DFT results

1. NiPtFe in P3m1, no. 156: DFT (PBEsol) volume 12.6 Å^3/atom